Simulation summary

r2SCAN on HSE06 geometries gives Co on the Al site in 2H-AlN (charge 0, spin 2, about Cs symmetry, nucleus: N with 3 Al at 1.88 Å and 1 Co at 1.96 Å, 1.96 Å from the atom with the most spin) (remark: in a test radical the isotropic part was over 25% off the all-electron value) an isotropic ¹⁴N hfcc of 7.09 MHz and an axial part b of the ¹⁴N hyperfine interaction (A∥ = a_iso + 2b) of 1.60 MHz.